[rev-vdW-DF2] reaction SiH4* → SiH3* + H* on Ru/Si-terminated CsCl-type RuSi(110) precovered with 8.2 Cl per nm², lateral cell area: 0.97 nm² (remark: this method missed its lab check on clean surfaces' barriers; the surface itself rearranges; the layer has a lower arrangement that the search missed; the layer rearranges into a higher form than its reference, and a lower one may exist; the search may have missed a lower arrangement of the layer): activation energy from the adsorbed reactant = 0.38 eV
[RPBE//rev-vdW-DF2] dissociation of adsorbed Me-amd into CH3NC(CH3)NCH2* and H* on Co/Si-terminated CoSi2(110), Me-amd: N,N'-dimethylacetamidinate: activation energy from the adsorbed reactant = 1.08 eV
[rev-vdW-DF2] reaction Ru(CH2CHCHCH2)(PhEt)* → Ru(CH2CHCHCH2)* + PhEt* on Ru(0001) precovered with 3.8 NH per nm², 1.59 nm² cell, PhEt: ethylbenzene (remark: this method missed its lab check on clean surfaces' barriers; a bond is so stretched that an adsorbate may be little more than its pieces): activation energy from the adsorbed reactant = 0.27 eV
[optB88-vdW//rev-vdW-DF2] surface reaction Ir(MeNC(Me)NMe)(CO)2(a) → Ir(CH3NC(CH3)NCH2)(CO)2(a) + H(a) on Ir(111) with a preadsorbed Si density of 7.4 nm⁻², 1.61 nm² cell, Me-amd: N,N'-dimethylacetamidinate (remark: the same calculation in rev-vdW-DF2 missed its lab check on clean surfaces' barriers; the surface itself rearranges): activation energy from the adsorbed reactant = 1.17 eV, ETS − E(gas-phase reactant) = -1.94 eV
[optB88-vdW//rev-vdW-DF2] the reaction SiHCl3* → SiHCl2* + Cl* on Si-terminated NbSi2(10-12) precovered with 16.9 Nb per nm², 1.53 nm² cell (remark: the same calculation in rev-vdW-DF2 missed its lab check on clean surfaces' barriers; the surface itself rearranges; the layer rearranges into a lower form than its reference; an adsorbed state may be short-lived; it may split as it lands; counts from the reactant's rearranged layer; the layer is metastable; the path may rise further; only an estimate, as no saddle converged; a reactant or product has no intact minimum): activation energy from the adsorbed reactant = 0.19 eV
[r²SCAN+rVV10//rev-vdW-DF2] TaNBr4* dissociation into TaBr4* and N* on the N-terminated ε-TaN(10-11) surface (remark: the same calculation in rev-vdW-DF2 missed its lab check; a lower path, on which other bonds change too, may exist): activation energy from the adsorbed reactant = 2.62 eV
[r²SCAN+rVV10//rev-vdW-DF2] the reaction SiH3CH3* → CH3* + SiH3* on Si/Ti-terminated C54-TiSi2(131) (axes a < b < c) (remark: the same calculation in rev-vdW-DF2 missed its lab check; a lower path, on which other bonds change too, may exist): activation energy from the adsorbed reactant = 1.16 eV, ETS − E(gas-phase reactant) = -0.08 eV
[rev-vdW-DF2] the reaction SiH3N(CH3)2* → N(CH3)2* + SiH3* on Si-terminated PtSi(011) (axes b < a < c) precovered with 5.1 F per nm², 1.58 nm² cell (remark: this method missed its lab check on clean surfaces' barriers; the surface itself rearranges; the layer rearranges into a higher form than its reference, and a lower one may exist): activation energy from the adsorbed reactant = 0.89 eV
[r²SCAN+rVV10//rev-vdW-DF2] surface reaction Rh(cyclo[C(CH2)CHCHCHCH])_ads → Rh_ads + cyclo[C(CH2)CHCHCHCH]_ads on Rh(100) (remark: the same calculation in rev-vdW-DF2 missed its lab check; an adsorbate's ring lies on the surface, and has nearly left its metal): activation energy from the adsorbed reactant = 0.65 eV
[rev-vdW-DF2] ligand release Al(CH3CH(CH2)CH3)F2* → AlF2* + CH3CH(CH2)CH3* on the Al-terminated D023 ZrAl3(110) slab (remark: this method missed its lab check): activation energy from the adsorbed reactant = 0.57 eV, ETS − E(gas-phase reactant) = -1.59 eV
[rev-vdW-DF2] cleavage of adsorbed Si2Cl6 to adsorbed SiCl2SiCl3 plus adsorbed Cl on Ni/Si-terminated NiSi(111) precovered to 1.9 dmap per nm², 1.54 nm² cell, dmap: 1-dimethylamino-2-propoxide (remark: this method missed its lab check on clean surfaces' barriers; the layer has a lower arrangement that the search missed; the saddle is mainly another motion than the bond's breaking): activation energy from the adsorbed reactant = 0.49 eV, ETS − E(gas-phase reactant) = -0.08 eV
[optB88-vdW//rev-vdW-DF2] SiCl4* → SiCl3* + Cl* step on Si-terminated Mo3Si(110) at a CO precoverage of 3.0 nm⁻², lateral cell area: 1.35 nm² (remark: the same calculation in rev-vdW-DF2 missed its lab check on clean surfaces' barriers; DFT didn't follow the whole path): activation energy from the adsorbed reactant = 0.41 eV